Q: What does r2SCAN+rVV10 give for a surface Ru atom (bonded to 9 Ru, and to C of the adsorbate; level with the adsorbate-free surface's top heavy atom) beside intact adsorbed benzaldehyde on adsorbate-free Ru(0001) (adsorption density 0.99 nm⁻²)?
A: The shortest bond length Ru-Ru is 2.61 Å, the longest bond length Ru-Ru is 2.74 Å and the bond length Ru-C (to the adsorbate) is 2.19 Å.